First-principles data

Q: What does PBEsol give for the InAl2SbAs2(100) surface in Imm2, orthorhombic (10.5 Å thick film)?
A: The surface energy per unit area is 0.61 J/m^2.

Task: estimate the MS2 result for the aluminum arsenide(110) surface (4.0 Å thick film).
Answer: surface energy per unit area 0.73 J/m^2

Q: What does PET-OMat-S (machine-learned potential) give for the LuReNiAl(110) surface in F-43m, cubic (4.4 Å thick film)?
A: The surface energy per unit area is 0.87 J/m^2.

Q: What does rSCAN give for the (010) surface of TaVO5 in P21/m (5.6 Å film) (remark: doubtful: it includes the strain energy of another functional's geometry)?
A: The surface energy per unit area is 0.62 J/m^2.

Task: estimate the revPBE result for the NbRuSb half-Heusler(110) surface (6.6 Å thick film) (remark: doubtful: it includes the strain energy of another functional's geometry).
Answer: surface energy per unit area 1.75 J/m^2

Task: estimate the PBE+D4 result for the AuGa(001) surface in Pnma, orthorhombic (16.1 Å thick film) (remark: doubtful: it includes the strain energy of another functional's geometry).
Answer: surface energy per unit area 1.29 J/m^2

Q: What does PBEsol give for the TiRu2Al(110) surface in P4/mmm, tetragonal (4.3 Å thick film)?
A: The surface energy per unit area is 2.65 J/m^2.

Q: What does PBEsol give for the IrSn2(110) surface in Fm-3m, cubic (4.5 Å thick film)?
A: The surface energy per unit area is 1.04 J/m^2.

Q: What does vdW-DF give for the clinoenstatite-type magnesium metagermanate(001) surface (7.7 Å thick film) (remark: doubtful: it includes the strain energy of another functional's geometry)?
A: The surface energy per unit area is 1.35 J/m^2.

Q: What does PBE give for the ferroelectric LN(11-20) surface (5.1 Å thick film) (remark: doubtful: it includes the strain energy of another functional's geometry)?
A: The surface energy per unit area is 0.76 J/m^2.

Task: estimate the PBEsol result for the C40 vanadium disilicide(0001) surface (10.6 Å thick film).
Answer: surface energy per unit area 2.37 J/m^2

When Sn (I41/amd) is measured, the mean surface energy is 0.685 J/m² (at the melting point).
Task: estimate the r2SCAN result for the face-centered cubic tin(111) surface (5.6 Å thick film).
Answer: surface energy per unit area 0.19 J/m^2